Computed values

According to HSE06 + SOC, conduction electrons in BaCaMgAs2 (#36) has a Seebeck coefficient at 900 K (doping 1e+18 per cm³) of -548 μV/K, a Seebeck coefficient at 900 K (doping 1e+19 per cm³) of -353 μV/K, a Seebeck coefficient at 900 K (doping 1e+20 per cm³) of -178 μV/K and a Seebeck coefficient at 900 K (doping 1e+21 per cm³) of -84 μV/K. According to r2SCAN+rVV10, In2SbAs (#115) (remark: may be too low, without LO-TO splitting) has a highest phonon frequency of 212 cm-1.